Calculations on full-Heusler Cu2MnSn with PBEsol, harmonic yield a PBEsol frequency of the lowest zone-center optical mode (imaginary given as negative) of 134 cm-1, a highest zone-centre vibrational frequency in PBEsol neglecting LO–TO splitting of 189 cm-1, a lowest cell-doubling zone-boundary phonon frequency from PBEsol (imaginary frequencies given as negative) of -37 cm-1, a largest imaginary phonon frequency from PBEsol (shown as negative, 0 if none) of -37 cm-1 and a highest phonon frequency calculated with PBEsol of 220 cm-1.
With PBEsol, harmonic, we obtain for hexagonal Zr3Ti2Si3 in #193 a PBEsol frequency of the lowest zone-center optical mode (imaginary given as negative) of 101 cm-1, a highest zone-centre vibrational frequency in PBEsol neglecting LO–TO splitting of 375 cm-1, a lowest cell-doubling zone-boundary phonon frequency from PBEsol (imaginary frequencies given as negative) of 84 cm-1, a largest imaginary phonon frequency from PBEsol (shown as negative, 0 if none) of 0 cm-1, a highest phonon frequency calculated with PBEsol of 383 cm-1 and a ⟨ωph⟩ from PBEsol of 238 cm-1.